r²SCAN gives an O atom (bonded to 1 In, 1 Ga and 2 Zn; 3.82 Å from the defect) at interstitial H (charge -1; as H on metal; nearest metals Zn at 1.7 Å, Zn at 1.9 Å, Zn at 2.1 Å, Ga at 2.7 Å and Zn at 2.7 Å) in amorphous InGaZnO4 of low density (5.53 g/cm³) (remark: such values missed their lab check; a learned potential made the glass; usually not the lowest form at this charge) an oxygen-17 quadrupolar coupling C_Q of -2.21 MHz and an asymmetry ηQ of the quadrupole coupling tensor of 0.74.